Formula & Functional & Remark & Result \\
\hline
amorphous W56N34B10 & r²SCAN & a learned potential made the glass & dens. 14.6 g/cm3 \\
a-Si$_{0.58}$Sr$_{0.31}$Y$_{0.11}$O$_{1.635}$ & a learned potential & - & ρ$_{mass}$ 3.367 g/cm3; atomic density 67.312 atoms/nm³; ⟨CN_cation⟩ 5.180 \\
a-Ge$_{0.05}$As$_{0.17}$Te$_{0.78}$ & a learned potential & - & ρ$_{mass}$ 5.548 g/cm3; atomic density 28.830 atoms/nm³; mean coordination number (MCN) 2.536 \\
Ca$_{0.55}$Al$_{0.45}$ metallic glass & r²SCAN & a learned potential made the glass & dens. 1.95 g/cm3 \\
amorphous Ge24Sn11Se38Te27 & r2SCAN+rVV10 & a learned potential made the glass & dens. 5.05 g/cm3 \\
amorphous Ga16S46Se38 & r2SCAN+rVV10 & a learned potential made the glass & mass density ρ$_{m}$ 3.443 g/cm3; elastic modulus 17.170 GPa; average CN 2.437; average bond length 2.277 Å; formation energy relative to the pure elements -0.176 eV/atom \\
a-Ge$_{0.38}$Sb$_{0.14}$Te$_{0.48}$ & r2SCAN+rVV10 & a learned potential made the glass & mass density ρ$_{m}$ 5.670 g/cm3; elastic modulus 30.455 GPa; average CN 2.947; average bond length 2.742 Å; formation energy relative to the pure elements 0.060 eV/atom \\
a-Sn$_{0.73}$W$_{0.16}$In$_{0.11}$O$_{2.105}$ & r2SCAN+rVV10 & a learned potential made the glass & mass density ρ$_{m}$ 6.642 g/cm3; elastic modulus 119.841 GPa; ⟨CN_cation⟩ 5.826; average bond length 2.048 Å; formation energy relative to the pure elements -1.835 eV/atom \\
a-Ge$_{0.26}$Si$_{0.07}$P$_{0.14}$Te$_{0.53}$ & r2SCAN+rVV10 & a learned potential made the glass & dens. 4.94 g/cm3 \\
a-Hf$_{0.37}$Ta$_{0.31}$Al$_{0.25}$Zr$_{0.07}$O$_{2.03}$ & r2SCAN+rVV10 & a learned potential made the glass & dens. 7.27 g/cm3 \\
amorphous Al57B35Si8 oxide & r2SCAN+rVV10 & a learned potential made the glass & mass density ρ$_{m}$ 2.720 g/cm3; elastic modulus 108.617 GPa; ⟨CN_cation⟩ 4.055; average bond length 1.684 Å; formation energy relative to the pure elements -2.932 eV/atom \\
amorphous In71Ga19Si10 oxide & r2SCAN+rVV10 & a learned potential made the glass & dens. 6.22 g/cm3 \\